Calculated properties

## CrFe6Ni7 [No. 123], at 1.5 GPa
r²SCAN results
volume per atom: 11 Å³/atom

## Ti2Pd2GaSb [No. 31]
r²SCAN results
volume per atom: 19 Å³/atom

## Ba2CdSe2F2 [No. 115]
HSE results
volume per atom: 25 Å³/atom

## Te2BiAsCl2 [No. 8]
r2SCAN+D3(BJ) results
volume per atom: 30 Å³/atom